1. CaRu3Rh3P4 (#187), (20-21)-oriented surface: PET-MAD (on structures that it relaxed, not DFT) Ea(N2(g) dissociative adsorption, MLIP//MLIP) 1.25 eV, dissociation barrier of adsorbed N2 (MLIP, on MLIP-relaxed structures) 2.51 eV
2. Mg2HfRh (#129), (0 0 1)-oriented surface: PET-MAD (on structures that it relaxed, not DFT) Ea(N2(g) dissociative adsorption, MLIP//MLIP) 0.61 eV, dissociation barrier of adsorbed N2 (MLIP, on MLIP-relaxed structures) 0.30 eV
3. cubic Laves phase SrRh2, (1 1 1)-oriented surface: PET-MAD (on structures that it relaxed, not DFT) Ea(N2(g) dissociative adsorption, MLIP//MLIP) 1.09 eV, dissociation barrier of adsorbed N2 (MLIP, on MLIP-relaxed structures) 2.31 eV
4. ReMn2Rh3 (#123), (0 0 1)-oriented surface: PET-MAD (on structures that it relaxed, not DFT) Ea(N2(g) dissociative adsorption, MLIP//MLIP) 0.00 eV, dissociation barrier of adsorbed N2 (MLIP, on MLIP-relaxed structures) 0.43 eV
5. LaMn2Si2 (#139), (0 0 1)-oriented surface: PET-MAD, on structures that it relaxed and DFT didn't (remark: on the La side of (001), nearest to Si) Ea(N2(g) dissociative adsorption, MLIP//MLIP) 0.06 eV, dissociation barrier of adsorbed N2 (MLIP, on MLIP-relaxed structures) 0.93 eV, transition-state energy for N2 dissociation (MLIP energies and geometries) 0.06 eV
6. YIr2Si2 (I4/mmm), (001) surface: PET-MAD (on structures that it relaxed, not DFT) Ea(N2(g) dissociative adsorption, MLIP//MLIP) 0.00 eV, dissociation barrier of adsorbed N2 (MLIP, on MLIP-relaxed structures) 0.31 eV